Computed values

r2SCAN + T-matrix and Boltzmann transport gives substitutional tungsten on the carbon site in 4H-SiC (4H crystal, +2 charged defects at 1E20 cm^-3, W relaxes away from the C h-site, interstitial-like with an adjacent vacancy, no scattering by free electrons or holes, at 300 K within the RTA) (remark: this method missed its lab check on dopants that give free carriers; the defect's scattering is probably a little low) a frequency at which the cumulative κ$_L$ reaches 50% of its total of 2.1 THz and a phonon MFP Λ at κ$_{cum}$/κ$_L$ = 50% of 540 nm.
r2SCAN + T-matrix and Boltzmann transport gives the copper interstitial in corundum-type Ga$_2$O$_3$ (BTE-RTA, T = 300 K, q = +1, n$_{def}$ = 1e20 cm⁻³, carrier-phonon scattering not included) (remark: this method missed its lab check on dopants that give free carriers; the defect's scattering is probably a little low; rough, as an atom is too loosely held to be harmonic) a frequency at which the cumulative κ$_L$ reaches 50% of its total of 2.5 THz and a phonon MFP Λ at κ$_{cum}$/κ$_L$ = 50% of 61 nm.
HSE06 (partly with r2SCAN force constants) + T-matrix and Boltzmann transport predicts that the zinc interstitial in beta-Si$_3$N$_4$ (uncharged defects at 1E20/cm3, 300 K, relaxation-time approx.) (remark: the same calculation in r2SCAN missed its lab check; this method makes the pure crystal's conductivity far too high; rough, as an atom is too loosely held to be harmonic) has a frequency at which the cumulative κ$_L$ reaches 50% of its total of 4.1 THz and a phonon MFP Λ at κ$_{cum}$/κ$_L$ = 50% of 210 nm.
HSE06 (partly with r2SCAN force constants) + T-matrix and Boltzmann transport gives Gd on Ga's site in ZnInGaO4 in R3m (ordered model, neutral, 1e20 defects/cm³, 300 K, relaxation-time approximation) (remark: the same calculation in r2SCAN missed its lab check; the real, disordered material conducts heat much less well) a frequency at which the cumulative κ$_L$ reaches 50% of its total of 1.4 THz and a phonon MFP Λ at κ$_{cum}$/κ$_L$ = 50% of 210 nm.
PBEsol (partly with r2SCAN force constants) + T-matrix and Boltzmann transport predicts that the platinum interstitial in Ge (uncharged defects at 1E20/cm3, 300 K, relaxation-time approx.) (remark: the same calculation in r2SCAN missed its lab check; from a small supercell, whose images affect the defect strongly; the host's gap nearly or wholly closes in this functional; rough, as an atom is too loosely held to be harmonic; sensitive to a small gap between the defect's levels) has a frequency at which the cumulative κ$_L$ reaches 50% of its total of 0.88 THz and a phonon MFP Λ at κ$_{cum}$/κ$_L$ = 50% of 290 nm.
HSE06 (partly with r2SCAN force constants) + T-matrix and Boltzmann transport predicts that the chlorine interstitial in zinc-blende BP (BTE-RTA, T = 300 K, q = +1, n$_{def}$ = 1e20 cm⁻³, carrier-phonon scattering not included) (remark: the same calculation in r2SCAN missed its lab check on dopants that give free carriers; from a small supercell, whose images affect the defect strongly) has a frequency at which the cumulative κ$_L$ reaches 50% of its total of 4.0 THz and a phonon MFP Λ at κ$_{cum}$/κ$_L$ = 50% of 560 nm.
HSE06 (partly with r2SCAN force constants) + T-matrix and Boltzmann transport gives interstitial Mo in BN in F-43m (neutral, 1e20 defects/cm³, 300 K, relaxation-time approximation) (remark: the same calculation in r2SCAN missed its lab check; from a small supercell, whose images affect the defect strongly) a frequency at which the cumulative κ$_L$ reaches 50% of its total of 8.6 THz and a phonon MFP Λ at κ$_{cum}$/κ$_L$ = 50% of 47 nm.
PBEsol (partly with r2SCAN force constants) + T-matrix and Boltzmann transport predicts that H on As's site in zinc-blende InAs in F-43m (neutral, H relaxed off the site, like an interstitial beside a vacancy, 1e20 defects/cm³, 300 K, relaxation-time approximation) (remark: the same calculation in r2SCAN missed its lab check; from a small supercell, whose images affect the defect strongly; the host's gap nearly or wholly closes in this functional; rough, as a distortion around the defect is nearly unstable) has a frequency at which the cumulative κ$_L$ reaches 50% of its total of 0.70 THz and a phonon MFP Λ at κ$_{cum}$/κ$_L$ = 50% of 360 nm.
PBEsol (partly with r2SCAN force constants) + T-matrix and Boltzmann transport predicts that substitutional nitrogen on the antimony site in GaSb (uncharged defects at 1E20/cm3, 300 K, relaxation-time approx.) (remark: the same calculation in r2SCAN missed its lab check; the host's gap nearly or wholly closes in this functional; sensitive to a small gap between the defect's levels) has a frequency at which the cumulative κ$_L$ reaches 50% of its total of 0.96 THz and a phonon MFP Λ at κ$_{cum}$/κ$_L$ = 50% of 470 nm.
PBEsol (partly with r2SCAN force constants) + T-matrix and Boltzmann transport predicts that the phosphorus interstitial in bixbyite In$_2$O$_3$ in Ia$\bar{3}$ (BTE-RTA, T = 300 K, q = +5, n$_{def}$ = 1e20 cm⁻³, carrier-phonon scattering not included) (remark: the same calculation in r2SCAN missed its lab check on dopants that give free carriers; the defect's scattering is probably a little low; rough, as an atom is too loosely held to be harmonic) has a frequency at which the cumulative κ$_L$ reaches 50% of its total of 1.7 THz and a phonon MFP Λ at κ$_{cum}$/κ$_L$ = 50% of 16 nm.